DFT results

rhombohedral Y$_{2}$In$_{2}$AlN$_{5}$ (R$\bar{3}$m, #166), strained +4.5% in shear between [0001] and [11$\bar{2}$0]; HSE; calculated band gap: 2.39 eV
K2SCl4 (I4/mmm); LAK; calculated band gap: 2.55 eV
hexagonal W$_{3}$MoSe$_{8}$ (P$\bar{6}$m2, #187), +2.4% (0001) biaxial strain, out-of-plane dimension fixed; optB88-vdW; calculated band gap: 0.59 eV
orthorhombic GaBNAs (Amm2, #38); rev-vdW-DF2; calculated band gap: 1.45 eV